[optB88-vdW on rev-vdW-DF2 geometries] bare Ag(111) substrate, ordered monolayer of the phosphonic acid C10H6F17O3P (R-PO(OH)2 → RPO3* + H2, R = 1H,1H,2H,2H-perfluorodecyl), grafting density 2.78 molecules/nm², 1 per simulation cell (remark: not checked against measurements; noisy by about 0.05 eV): work function of the bare surface = 4.79 eV
[r²SCAN+rVV10] slab of Pca2_1 Hf₀.₅Zr₀.₅O₂(111) in contact on both sides with the (111) surface of short-circuited platinum electrodes, 6 cation planes thick, ordered alloy, fcc Pt strained to fit the film, abrupt single-domain model, polarization counted from cubic fluorite, with Y in place of all the outermost cations and 1/2 O removed for each outermost cation at its top interface, polarized away from the top interface (remark: the same calculation in HSE06 missed its lab check): n-type SBH (polarization away from the interface) = 3.38 eV, electron Schottky barrier height with polarization pointing toward the interface = 2.42 eV, EF − EV at the interface that the polarisation points away from = 1.19 eV, Φp (P pointing toward the interface) = 2.15 eV
[LAK on r²SCAN geometries] amorphous In-Ga oxide (In:Ga = 1:5), O atom (bonded to 3 Ga; 2.47 Å from the defect) at interstitial H (charge -1; as H on metal; nearest metals Ga at 1.5 Å, Ga at 2.3 Å, Ga at 2.9 Å, Ga at 3.3 Å and In at 3.4 Å) (remark: such values missed their lab check; a learned potential made the glass; usually not the lowest form at this charge): ¹⁷O C_Q = 5.23 MHz
[binary-encounter-Bethe (BEB) theory on G0W0 levels//ωB97X-D3(BJ)] gaseous InMe2(OH2), name: aquadimethylindium (remark: not checked against measurements): electron-impact TICS at 50 eV = 13.7 Å², electron-impact TICS at 70 eV = 14.3 Å², electron-impact TICS at 100 eV = 13.9 Å², electron-impact TICS at 200 eV = 11.2 Å², electron-impact TICS at 500 eV = 6.75 Å², electron-impact TICS at 1000 eV = 4.15 Å²
[r²SCAN ΔSCF on r²SCAN+rVV10 geometries] Ir(111) with a quarter monolayer of O adsorbed at fcc hollows in a (2×2) pattern, Br atom (bonded to 3 Ir of the surface; Br-surface Ir 2.60 to 2.62 Å) of reacted SiBr4 (split into Br2Si (on Ir and O) and 2 × Br (on Ir)), areal coverage of 0.98 per square nanometer (remark: its lab check passed, but had no case like this; other products may be lower): Br 3d5/2 core-level binding energy relative to EF (calibrated against one experimental peak) = 68.99 eV
[LAK on r²SCAN geometries] amorphous In-Ga-Zn-O (In:Ga:Zn = 4:2:3), O atom (bonded to 2 In and 2 Zn; 3.59 Å from the defect) at an O vacancy with one H 2.2 Å away (charge -1; as H on metal; the missing O was bonded to 2 In and 2 Ga; the metals nearest to the vacant site are In at 1.5 Å, Zn at 1.7 Å, In at 2.3 Å, Ga at 2.8 Å and Ga at 3.7 Å) (remark: such values missed their lab check; a learned potential made the glass; metals trap two of the electrons, and in HSE06 such forms are almost never as stable as charge +1): ¹⁷O C_Q = -2.08 MHz
[harmonic transition-state theory on RPBE//rev-vdW-DF2] *MoO(NH₃)Cl₄ → *MoO(HCl)(NH₂)Cl₃ on β-Mo₂N(001) (Mo/N termination): log10 kb(300 °C) in s⁻¹, backward reaction = 10.2
[r²SCAN+rVV10] Mg/Ta co-doped tetragonal HfO₂ (P42/nmc) with 3.12% Mg and 6.25% Ta on the cation sites, relaxed lattice parameters and positions (zero stress), one Hf₂₉Ta₂MgO₆₄ SQS, no configurational averaging: mean Bader net atomic charge on tantalum = 3.02 e, mean Bader net atomic charge on hafnium = 2.74 e, mean Bader net atomic charge on magnesium = 1.77 e, mean Bader net atomic charge on oxygen = -1.36 e
[G0W0@ωB97X-D3(BJ)//ωB97X-D3(BJ)] gaseous SnMe2Br, name: bromodimethyltin (remark: not checked against measurements): ionization energy of occupied level 1, counted from the highest, degenerate levels grouped = 8.1 eV, ionization energy of occupied level 2, counted from the highest, degenerate levels grouped = 9.8 eV, ionization energy of occupied level 3, counted from the highest, degenerate levels grouped = 10.1 eV, ionization energy of occupied level 4, counted from the highest, degenerate levels grouped = 10.3 eV, ionization energy of occupied level 5, counted from the highest, degenerate levels grouped = 10.6 eV, ionization energy of occupied level 6, counted from the highest, degenerate levels grouped = 11.0 eV
[DD-RSH-CAM] Si2CN4 (Aea2), Ir on Si's site (remark: spin-orbit coupling matters here, and is left out; less sure for a partly filled d or f shell; the carriers may be the host's own; a charge may not be stable): transition level ε(+2/+1) measured from the VBM = 0.47 eV, transition level ε(+2/+1) measured down from the CBM = 6.99 eV, transition level ε(-2/-4) measured from the VBM = 6.24 eV, transition level ε(-2/-4) measured down from the CBM = 1.21 eV
[HSE06-D3(BJ) on r²SCAN+rVV10 geometries] antiparallel bilayer of GaSe-type AlSe on SnS2 in AbC CbbC stacking, anion positions in capital letters, lowest plane first, strained to remove the lattice mismatch (remark: not checked against measurements): electrostatic potential of the top vacuum region relative to the bottom one = -1.3 mV
[PBEsol] the Σ51 (117)[1-10] symmetric tilt grain boundary in fcc Cu, pulled along its normal at 0 K with the lateral lattice held, 48-site bicrystal 2.5 Å across at its narrowest with boundaries 12 Å apart, 450 eV cutoff, strain counted from the clean bicrystal's length, tension positive: normal stress at 0% strain = -0.2 GPa, normal stress at 3% strain = 5.4 GPa, normal stress at 6% strain = 10.0 GPa, normal stress at 9% strain = 13.9 GPa, normal stress at 12% strain = 17.1 GPa, normal stress at 15% strain = 17.9 GPa
[ωB97M-V/SMD//B3LYP-D4] reaction of the OH⁻ anion with AlCl₂(H₂O)–OAl(OH)₂(H₂O) (model compound for Al₂O₃) that cleaves the Al–O linkage in water, explicit solvation by 3 extra waters, 1 molar etchant, hydrolytic mechanism (remark: this method missed its lab check; the change with temperature is unreliable; the metal has fewer neighbors than in many solids, so may react far more easily than its film; the metal may hold too few waters; ωB97M-V's barriers on metals are below measured ones; forms with a further bridge, which can be much lower, were left out): Gibbs energy of activation at 80 °C taken as the largest increase from the reactants or any preceding minimum = 30.0 kJ mol⁻¹, log10(k_Eyring/s⁻¹) per bond at 80 °C with 1 mol/L etchant = 8.4
[rev-vdW-DF2] decomposition of NH₃* to NH₂* + H* over Ru(10-15) in the presence of coadsorbed cyclopentadienyl (Cp) at 1.8 nm⁻², supercell area of 1.69 nm² (remark: this method missed its lab check on clean surfaces' barriers; any barrier to entering the layer is left out): ETS relative to the gas-phase reactant = -0.21 eV
[binary-encounter-Bethe (BEB) theory on G0W0 levels//ωB97X-D3(BJ)] gaseous Rh(CO)(CNMe), name: carbonyl(methyl isocyanide)rhodium (remark: not checked against measurements): ionization rate constant Kiz for Maxwellian electrons at Te = 2 eV = 1.5e-15 m³/s, ionization rate constant Kiz for Maxwellian electrons at Te = 3 eV = 7.6e-15 m³/s, ionization rate constant Kiz for Maxwellian electrons at Te = 5 eV = 3.4e-14 m³/s, ionization rate constant Kiz for Maxwellian electrons at Te = 10 eV = 1.4e-13 m³/s
[r²SCAN on r²SCAN+rVV10 geometries] GeSe₂ glass, one CH4 molecule, at the bottleneck of one simulation cell, centered 1.84 Å from the nearest atom of the unperturbed glass, shortest guest–host contact H···Se 2.52 Å (remark: not checked against measurements; a learned potential made the glass; the gas only turns or shifts at the saddle; the barrier is only a lower bound for its path; a lower path may be missing; counted from a lower form of the glass): energy barrier for diffusion along the easiest path through the glass (highest point minus lowest-energy site) = 1.27 eV